Simulation summary

Task: estimate the optB88-vdW//rev-vdW-DF2 result for the reaction Ni(iPr-amd)* + H* → Ni* + HiPr-amd* on Si-terminated NiSi2(111) (HiPr-amd: N,N'-diisopropylacetamidine, iPr-amd: N,N'-diisopropylacetamidinate) (remark: the same calculation in rev-vdW-DF2 missed its lab check; a much lower path may exist).
Answer: ΔE‡ from the separately adsorbed reactants 1.68 eV

Task: estimate the RPBE on rescaled r²SCAN geometries result for an isolated [110] wire in vacuum, 1.04 nm in diameter, of molybdenum (Mo) (space group Im-3m) (24 atoms per unit cell).
Answer: Fermi-level DOS per atom 0.846 states/(eV atom)